Computed values

tetragonal Hf(P2S6)2 (I41/a, tetragonal)
functional: r2SCAN meta-GGA
average second-order on-site IFC of Hf atoms: 173 N/m
average second-order on-site IFC of P atoms: 368 N/m
average second-order on-site IFC of S atoms: 165 N/m

monoclinic LaBiSe3 (P21/m, monoclinic)
functional: r²SCAN+rVV10
average second-order on-site IFC of La atoms: 98 N/m
average second-order on-site IFC of Bi atoms: 85 N/m
average second-order on-site IFC of Se atoms: 78 N/m

cubic TaNiGa (F-43m, cubic)
functional: r2SCAN meta-GGA
average second-order on-site IFC of Ta atoms: 245 N/m
average second-order on-site IFC of Ni atoms: 225 N/m
average second-order on-site IFC of Ga atoms: 166 N/m

rhombohedral KNdTe2 (R-3m, rhombohedral)
functional: r²SCAN+rVV10
average second-order on-site IFC of K atoms: 31 N/m
average second-order on-site IFC of Nd atoms: 92 N/m
average second-order on-site IFC of Te atoms: 71 N/m

β′-Ni2TiAl
functional: r2SCAN meta-GGA
average second-order on-site IFC of Ni atoms: 78 N/m
average second-order on-site IFC of Ti atoms: 175 N/m
average second-order on-site IFC of Al atoms: 150 N/m

monoclinic CsLiSO3·2H2O (Cm, monoclinic)
functional: r2SCAN meta-GGA
average second-order on-site IFC of Cs atoms: 32 N/m
average second-order on-site IFC of Li atoms: 79 N/m
average second-order on-site IFC of H atoms: 257 N/m
average second-order on-site IFC of S atoms: 738 N/m
average second-order on-site IFC of O atoms: 378 N/m

rhombohedral Ba3Pt2O9 (R-3c, rhombohedral)
functional: r2SCAN meta-GGA
average second-order on-site IFC of Ba atoms: 71 N/m
average second-order on-site IFC of Pt atoms: 684 N/m
average second-order on-site IFC of O atoms: 161 N/m

rhombohedral PbMgF6 (R-3, rhombohedral)
functional: r2SCAN meta-GGA
average second-order on-site IFC of Pb atoms: 482 N/m
average second-order on-site IFC of Mg atoms: 180 N/m
average second-order on-site IFC of F atoms: 122 N/m

hexagonal Cs5CdNi4F15 (P63/mmc, hexagonal)
functional: r²SCAN+U
average second-order on-site IFC of Cs atoms: 42 N/m
average second-order on-site IFC of Cd atoms: 155 N/m
average second-order on-site IFC of Ni atoms: 235 N/m
average second-order on-site IFC of F atoms: 89 N/m

beta-PbO2 (P42/mnm)
functional: r2SCAN meta-GGA
average second-order on-site IFC of Pb atoms: 293 N/m
average second-order on-site IFC of O atoms: 162 N/m

tetragonal Ca2ThSi8O20 (I422, tetragonal)
functional: r2SCAN meta-GGA
average second-order on-site IFC of Ca atoms: 132 N/m
average second-order on-site IFC of Th atoms: 329 N/m
average second-order on-site IFC of Si atoms: 769 N/m
average second-order on-site IFC of O atoms: 360 N/m

tetragonal Cu2MnSnTe4 (I-42m, tetragonal)
functional: r²SCAN+rVV10
average second-order on-site IFC of Cu atoms: 68 N/m
average second-order on-site IFC of Mn atoms: 90 N/m
average second-order on-site IFC of Sn atoms: 140 N/m
average second-order on-site IFC of Te atoms: 117 N/m

orthorhombic Nb2O5 (P212121, orthorhombic)
functional: r2SCAN meta-GGA
average second-order on-site IFC of Nb atoms: 547 N/m
average second-order on-site IFC of O atoms: 232 N/m

triclinic ZnVO3 (P-1, triclinic)
functional: r²SCAN+U
average second-order on-site IFC of Zn atoms: 154 N/m
average second-order on-site IFC of V atoms: 404 N/m
average second-order on-site IFC of O atoms: 221 N/m

monoclinic PtGeO4 (C2/m, monoclinic)
functional: r²SCAN+rVV10
average second-order on-site IFC of Pt atoms: 775 N/m
average second-order on-site IFC of Ge atoms: 377 N/m
average second-order on-site IFC of O atoms: 277 N/m

orthorhombic TiAsTe (Immm, orthorhombic)
functional: r2SCAN meta-GGA
average second-order on-site IFC of Ti atoms: 163 N/m
average second-order on-site IFC of As atoms: 126 N/m
average second-order on-site IFC of Te atoms: 131 N/m

Ba2YBiO6 (C2/m)
functional: r2SCAN meta-GGA
average second-order on-site IFC of Ba atoms: 86 N/m
average second-order on-site IFC of Y atoms: 251 N/m
average second-order on-site IFC of Bi atoms: 490 N/m
average second-order on-site IFC of O atoms: 145 N/m

monoclinic YAgTeSe (P21, monoclinic)
functional: r²SCAN+rVV10
average second-order on-site IFC of Ag atoms: 40 N/m
average second-order on-site IFC of Y atoms: 101 N/m
average second-order on-site IFC of Te atoms: 102 N/m
average second-order on-site IFC of Se atoms: 91 N/m

monoclinic Ba3LaS4 (P2/c, monoclinic)
functional: r²SCAN+rVV10
average second-order on-site IFC of Ba atoms: 78 N/m
average second-order on-site IFC of La atoms: 92 N/m
average second-order on-site IFC of S atoms: 74 N/m

trigonal BaCa2Bi2 (P-3m1, trigonal)
functional: r²SCAN+rVV10
average second-order on-site IFC of Ba atoms: 46 N/m
average second-order on-site IFC of Ca atoms: 62 N/m
average second-order on-site IFC of Bi atoms: 67 N/m

RbHSeO4 (P212121)
functional: r2SCAN meta-GGA
average second-order on-site IFC of Rb atoms: 33 N/m
average second-order on-site IFC of H atoms: 187 N/m
average second-order on-site IFC of Se atoms: 959 N/m
average second-order on-site IFC of O atoms: 292 N/m

Rb2PbTh2Te6 (C2/m)
functional: r²SCAN+rVV10
average second-order on-site IFC of Rb atoms: 27 N/m
average second-order on-site IFC of Pb atoms: 45 N/m
average second-order on-site IFC of Th atoms: 137 N/m
average second-order on-site IFC of Te atoms: 70 N/m

monoclinic BaMn2O(PO4)2 (C2, monoclinic)
functional: r²SCAN+U
average second-order on-site IFC of Ba atoms: 81 N/m
average second-order on-site IFC of Mn atoms: 303 N/m
average second-order on-site IFC of P atoms: 978 N/m
average second-order on-site IFC of O atoms: 320 N/m

TiCoBi (F-43m)
functional: r2SCAN meta-GGA
average second-order on-site IFC of Ti atoms: 141 N/m
average second-order on-site IFC of Co atoms: 171 N/m
average second-order on-site IFC of Bi atoms: 204 N/m

monoclinic LaCrSbO6 (Cc, monoclinic)
functional: r²SCAN+U
average second-order on-site IFC of La atoms: 138 N/m
average second-order on-site IFC of Cr atoms: 433 N/m
average second-order on-site IFC of Sb atoms: 589 N/m
average second-order on-site IFC of O atoms: 215 N/m

hexagonal ordered Sc1.5Al0.5N (P63/mmc, hexagonal)
functional: r2SCAN meta-GGA
average second-order on-site IFC of Sc atoms: 209 N/m
average second-order on-site IFC of Al atoms: 62 N/m
average second-order on-site IFC of N atoms: 189 N/m

hexagonal FePt3O8 (P63mc, hexagonal)
functional: r2SCAN meta-GGA
average second-order on-site IFC of Fe atoms: 166 N/m
average second-order on-site IFC of Pt atoms: 682 N/m
average second-order on-site IFC of O atoms: 238 N/m

monoclinic Sr2ErMoO6 (P21/c, monoclinic)
functional: r²SCAN+U
average second-order on-site IFC of Sr atoms: 102 N/m
average second-order on-site IFC of Er atoms: 274 N/m
average second-order on-site IFC of Mo atoms: 486 N/m
average second-order on-site IFC of O atoms: 170 N/m

BaCaMg2Si2 (P-3m1)
functional: r2SCAN meta-GGA
average second-order on-site IFC of Ba atoms: 51 N/m
average second-order on-site IFC of Ca atoms: 78 N/m
average second-order on-site IFC of Mg atoms: 76 N/m
average second-order on-site IFC of Si atoms: 76 N/m

Tm2CuB4O10 (P21/c)
functional: r2SCAN meta-GGA
average second-order on-site IFC of Tm atoms: 259 N/m
average second-order on-site IFC of Cu atoms: 229 N/m
average second-order on-site IFC of B atoms: 478 N/m
average second-order on-site IFC of O atoms: 349 N/m

orthorhombic Mn3AlB4 (Pmmm, orthorhombic)
functional: r2SCAN meta-GGA
average second-order on-site IFC of Mn atoms: 202 N/m
average second-order on-site IFC of Al atoms: 152 N/m
average second-order on-site IFC of B atoms: 257 N/m

tetragonal ordered ZnSe0.2S0.8 (I-4m2, tetragonal)
functional: r2SCAN meta-GGA
average second-order on-site IFC of Zn atoms: 110 N/m
average second-order on-site IFC of Se atoms: 155 N/m
average second-order on-site IFC of S atoms: 152 N/m